Within HSE06 hybrid DFT, a neutral niobium antisite on the scandium site in Nb2ScSi2 [No. 127] (30-atom cell, μi = μi(pure element)) (remark: doubtful: it includes the strain energy of another functional's geometry) is found to have an E_f of 0.1 eV.

A (001) surface slab of germanium ditelluride (~12 Å thick) was studied in HSE06 hybrid DFT, where its calculated bandgap energy equals 0.8 eV.

A neutral barium interstitial in BaCu3Pd2 [No. 191] (supercell size: 36 atoms) was studied in HSE06 hybrid DFT, where its density of states within about 0.4 eV of the Fermi energy equals 0.250 states/eV per atom.

the (10-10) Ga2RuSc6 surface [No. 189] (thickness t = 19.8 Å) was studied in DFT-LDA, where its workfunction equals 2.9 eV.

the (0001) Co3Fe4 surface [No. 166] (thickness t = 5.7 Å) was studied in r2SCAN+rVV10, where its magnetic moment equals 2.4 μ_B/atom.

Br2Cs2I2Sn [No. 139] was studied in DFT-LDA, where its mean atomic volume equals 42 Å^3/atom.

Within DFT (PBEsol), an yttrium dopant on a calcium site in CaPt3Sc2 [No. 123] (1/4 substitution) is found to have a density of states within about 0.4 eV of the Fermi energy of 0.517 states/eV per atom.

Within BEEF-vdW, the (001) MnPt6Ti5 surface [No. 71] (thickness t = 11.8 Å) is found to have a density of states within about 0.2 eV of the Fermi energy of 1.162 states/eV per atom, a spin polarization ratio near the Fermi energy of -10.22 % and a maximum local spin moment of 3.493 μ_B.

Within MACE-MPA-0 (machine-learned potential), CoIr2Ni [No. 119] is found to have a single-crystal elastic constant C44 of 165.1 GPa, a VRH Poisson's ratio of 0.289, a longitudinal sound speed in the polycrystalline material of 5.412 km s⁻¹, an aggregate shear-wave velocity VS of 2.948 km s⁻¹ and a ΘD (elastic) of 418.2 K.

the (100) Ge3LaOs surface [No. 107] (thickness t = 8.8 Å) was studied in DFT (PBEsol), where its E_surf equals 1.3 J/m^2.

Within r2SCAN+rVV10, a lead dopant on a gold site in Au2Nb [No. 191] (1/18 substitution) (remark: doubtful: it includes the strain energy of another functional's geometry) is found to have a substitutional energy of 2.1 eV.

Within DFT (PBEsol), RuFeCoGa [F-43m] is found to have a bulk modulus K of 224 GPa.

Within DFT (PBEsol), AgCuIn4 [No. 123] is found to have a mean atomic volume of 22 Å^3/atom.

Within DFT-LDA, a (001) surface slab of InZn3 (ca. 8 Å thick, outermost indium exchanged for lead) is found to have a calculated bandgap energy of 0.0 eV.

Al6CoFe5 [No. 65] was studied in DFT (PBEsol), where its ΔEf equals -0.4 eV/atom.

Within DFT-LDA, a neutral zinc vacancy defect (site 2 of 5) in Cd2S6SeZn5 [No. 160] (42-atom cell, μi = μi(pure element)) (remark: doubtful: it includes the strain energy of another functional's geometry) is found to have an E_f of 4.2 eV.

Within HSE12s, a (10-11) surface slab of Ag6Mg8Sn (with a thickness of about 13 Å, orientation given in the ordered crystal's own axes) is found to have a density of states within about 0.2 eV of the Fermi energy of 0.363 states/eV per atom.

The (110) surface of TaMoNiAl [F-43m] (10.8 Å film) was studied in r2SCAN+rVV10, where its E_surf equals 2.6 J/m^2.

Within r2SCAN meta-GGA, a lithium dopant on a copper site in AuCuZr [No. 187] (1/12 substitution) is found to have a substitutional energy of 0.1 eV.

BrCsFeI2 [No. 12] was studied in HSE06 hybrid DFT, where its maximum local spin moment equals 3.524 μ_B.

GeHfO8Si2 [No. 35] was studied in DFT (PBEsol), where its calculated largest gap near EF equals 2.617 eV and its calculated energy gap between occupied and unoccupied states equals 2.617 eV.

A potassium dopant on a lanthanum site in FeIn8La2 [No. 123] (1/8 substitution) was studied in r2SCAN meta-GGA (remark: not the ground state; doubtful), where its total spin moment per cell equals 9.358 μ_B.

Within DFT (PBEsol), CN2Nb3 [No. 71] is found to have a density of states within about 0.4 eV of the Fermi energy of 0.426 states/eV per atom.

Sr substituting for Y in YGaN2 [P3m1] (1 in 9) was studied in DFT (PBEsol), where its total spin moment per cell equals 0.998 μ_B and its maximum local spin moment equals 0.347 μ_B.

Within r2SCAN meta-GGA, N substituting for O in CaCu3Sn4O12 [Im-3] (1 in 24) is found to have a unit-cell edge length a of 7.664 Å, an average distance from the dopant site to its 3 nearest neighbors of 2.006 Å and a change in cell volume per atom of 0.018 %.

In3Te2 [No. 12] was studied in DFT (PBEsol), where its mean atomic volume equals 30 Å^3/atom.

Within MACE-MPA-0 (machine-learned potential), ordered Ta0.75Nb0.25Ru [No. 139] is found to have a ΘD (elastic) of 283.4 K.

Within v2-sregTM, the (001) surface of Ti2ZnO [Cmcm] (8.2 Å film) is found to have a density of states within about 0.2 eV of the Fermi energy of 0.670 states/eV per atom.

Within DFT (PBEsol), a hafnium dopant on a zirconium site (6-fold site) in Ge2Zr3 [No. 127] (Hf doping level: 16.7%) is found to have a density of states within about 0.4 eV of the Fermi energy of 0.694 states/eV per atom.

Within r2SCAN+SOC, a neutral rhodium antisite on the aluminum site (8-fold site) in Al4CuRh5 [No. 123] (40-atom cell, μi = μi(pure element)) (remark: doubtful: it includes the strain energy of another functional's geometry) is found to have an E_f of 3.5 eV.

The neutral oxygen interstitial in chromium disulfide [No. 160] (48-atom supercell, S-rich conditions) was studied in r2SCAN+D3(BJ), where its E_f equals -0.5 eV.

RbKScSbTe4 [P2/m] was studied in BLYP (remark: doubtful: it includes the strain energy of another functional's geometry), where its energy relative to the composition-weighted average of K2ScSbTe4 and Rb2ScSbTe4 in their P2/m forms equals 5.985 meV atom⁻¹.